r2SCAN gives A-type neodymia a frequency ω of the strongest infrared-active mode of 204 1/cm, an integrated molar absorption coefficient of the strongest IR band of 1803 km/mol, a total integrated IR intensity of 4386 km/mol and an ω$_{LO}$,max of 590 1/cm.

r2SCAN predicts that Li$_{5}$ReO$_{6}$ in C2/m, no. 12 has a frequency ω of the strongest infrared-active mode of 292 1/cm, an integrated molar absorption coefficient of the strongest IR band of 1693 km/mol, a total integrated IR intensity of 9890 km/mol and an ω$_{LO}$,max of 803 1/cm.

r2SCAN and HSE06 predicts that Gd2Ge2O7 in P41212 has a frequency ω of the strongest infrared-active mode of 668 1/cm, an integrated molar absorption coefficient of the strongest IR band of 1759 km/mol, a total integrated IR intensity of 7974 km/mol and an ω$_{LO}$,max of 887 1/cm.

r2SCAN+rVV10 and r2SCAN predicts that Hg$_{2}$GeSe$_{4}$ in I-4, no. 82 has a frequency ω of the strongest infrared-active mode of 255 1/cm, an integrated molar absorption coefficient of the strongest IR band of 446 km/mol, a total integrated IR intensity of 1301 km/mol and an ω$_{LO}$,max of 290 1/cm.

PBEsol+U predicts that pyrochlore Tm$_{2}$Ru$_{2}$O$_{7}$ has a frequency ω of the strongest infrared-active mode of 591 1/cm, an integrated molar absorption coefficient of the strongest IR band of 5057 km/mol, a total integrated IR intensity of 11045 km/mol and an ω$_{LO}$,max of 703 1/cm.

r2SCAN predicts that scheelite-type YVO4 in I41/a has a frequency ω of the strongest infrared-active mode of 749 1/cm, an integrated molar absorption coefficient of the strongest IR band of 3277 km/mol, a total integrated IR intensity of 6435 km/mol and an ω$_{LO}$,max of 920 1/cm.

r2SCAN+U and HSE06 predicts that FeGaSbO$_{6}$ in C2/c, no. 15 has a frequency ω of the strongest infrared-active mode of 533 1/cm, an integrated molar absorption coefficient of the strongest IR band of 1042 km/mol, a total integrated IR intensity of 8726 km/mol and an ω$_{LO}$,max of 738 1/cm.

r2SCAN+rVV10 and r2SCAN predicts that Rb$_{4}$CdBr$_{6}$ in R-3c, no. 167 has a frequency ω of the strongest infrared-active mode of 112 1/cm, an integrated molar absorption coefficient of the strongest IR band of 213 km/mol, a total integrated IR intensity of 668 km/mol and an ω$_{LO}$,max of 151 1/cm.

r2SCAN+rVV10 and r2SCAN gives SnTe$_{2}$Se$_{6}$ in C2/m, no. 12 a frequency ω of the strongest infrared-active mode of 75 1/cm, an integrated molar absorption coefficient of the strongest IR band of 2357 km/mol, a total integrated IR intensity of 4979 km/mol and an ω$_{LO}$,max of 242 1/cm.

r2SCAN+rVV10 and r2SCAN gives C3H4AgN3 in Pna21 a frequency ω of the strongest infrared-active mode of 1479 1/cm, an integrated molar absorption coefficient of the strongest IR band of 77.4 km/mol, a total integrated IR intensity of 738 km/mol and an ω$_{LO}$,max of 3262 1/cm.

r2SCAN+rVV10 and r2SCAN gives CaAg$_{2}$SiSe$_{4}$ in I222, no. 23 a frequency ω of the strongest infrared-active mode of 404 1/cm, an integrated molar absorption coefficient of the strongest IR band of 395 km/mol, a total integrated IR intensity of 1935 km/mol and an ω$_{LO}$,max of 425 1/cm.

r2SCAN+U and HSE06 gives Ca$_{2}$CoSbO$_{6}$ in P2$_{1}$/c, no. 14 a frequency ω of the strongest infrared-active mode of 308 1/cm, an integrated molar absorption coefficient of the strongest IR band of 987 km/mol, a total integrated IR intensity of 9449 km/mol and an ω$_{LO}$,max of 738 1/cm.

r2SCAN+U and HSE06 predicts that CsFeMo2O8 in P-3 has a frequency ω of the strongest infrared-active mode of 792 1/cm, an integrated molar absorption coefficient of the strongest IR band of 6555 km/mol, a total integrated IR intensity of 11016 km/mol and an ω$_{LO}$,max of 964 1/cm.

r2SCAN gives Ca$_{2}$LaTaO$_{6}$ in Pc, no. 7 a frequency ω of the strongest infrared-active mode of 332 1/cm, an integrated molar absorption coefficient of the strongest IR band of 1047 km/mol, a total integrated IR intensity of 10119 km/mol and an ω$_{LO}$,max of 755 1/cm.

r2SCAN predicts that La$_{3}$SiO$_{2}$N$_{3}$ in Fmm2, no. 42 has a frequency ω of the strongest infrared-active mode of 829 1/cm, an integrated molar absorption coefficient of the strongest IR band of 1685 km/mol, a total integrated IR intensity of 12320 km/mol and an ω$_{LO}$,max of 912 1/cm.

r2SCAN+U and HSE06 predicts that MnSc2TiO6 in R3 has a frequency ω of the strongest infrared-active mode of 416 1/cm, an integrated molar absorption coefficient of the strongest IR band of 2950 km/mol, a total integrated IR intensity of 12191 km/mol and an ω$_{LO}$,max of 753 1/cm.

r2SCAN predicts that Sm2(CN2)3 in C2/m has a frequency ω of the strongest infrared-active mode of 2086 1/cm, an integrated molar absorption coefficient of the strongest IR band of 12372 km/mol, a total integrated IR intensity of 16265 km/mol and an ω$_{LO}$,max of 2249 1/cm.

r2SCAN gives Li4P2O7 in P-1 a frequency ω of the strongest infrared-active mode of 911 1/cm, an integrated molar absorption coefficient of the strongest IR band of 1042 km/mol, a total integrated IR intensity of 7297 km/mol and an ω$_{LO}$,max of 1256 1/cm.

r2SCAN gives RbNa$_{2}$BO$_{3}$ in Pmmn, no. 59 a frequency ω of the strongest infrared-active mode of 1148 1/cm, an integrated molar absorption coefficient of the strongest IR band of 1060 km/mol, a total integrated IR intensity of 3014 km/mol and an ω$_{LO}$,max of 1328 1/cm.

r2SCAN and HSE06 gives Yb2O2(CN2) in P-3m1 a frequency ω of the strongest infrared-active mode of 2126 1/cm, an integrated molar absorption coefficient of the strongest IR band of 4233 km/mol, a total integrated IR intensity of 7831 km/mol and an ω$_{LO}$,max of 2246 1/cm.

r2SCAN gives YbClF in P4/nmm, no. 129 a frequency ω of the strongest infrared-active mode of 226 1/cm, an integrated molar absorption coefficient of the strongest IR band of 185 km/mol, a total integrated IR intensity of 513 km/mol and an ω$_{LO}$,max of 381 1/cm.

r2SCAN+rVV10 and r2SCAN predicts that Cd$_{4}$Te$_{3}$Se in P-43m, no. 215 has a frequency ω of the strongest infrared-active mode of 144 1/cm, an integrated molar absorption coefficient of the strongest IR band of 722 km/mol, a total integrated IR intensity of 1070 km/mol and an ω$_{LO}$,max of 182 1/cm.

r2SCAN+rVV10 and r2SCAN predicts that NH4BAsO4F in Cc has a frequency ω of the strongest infrared-active mode of 900 1/cm, an integrated molar absorption coefficient of the strongest IR band of 1258 km/mol, a total integrated IR intensity of 8977 km/mol and an ω$_{LO}$,max of 3496 1/cm.

r2SCAN gives InGaAl2O6 in C2/c a frequency ω of the strongest infrared-active mode of 446 1/cm, an integrated molar absorption coefficient of the strongest IR band of 1055 km/mol, a total integrated IR intensity of 6519 km/mol and an ω$_{LO}$,max of 915 1/cm.